Calculated properties

O-covered Mo(110) (0.50 ML, threefold sites, 2×1), Mo atom (in C6H6Mo; bonded to 6 C, and to O and 3 Mo of the surface) of reacted Mo(C6H6)2 (split into C6H6Mo (on Mo and O) and C6H6 (with no bond to the surface)), adsorbed at a surface density of 0.89 × 10¹⁴ per cm² by r2SCAN on r2SCAN+rVV10 geometries (remark: other products may be lower) => Bader charge of Mo (ground state) 0.79 e, Bader charge of Mo (with the core hole, counting its charge) 0.39 e, adsorbate's gain of Bader electrons with the core hole (which overstates the charge transfer) 1.22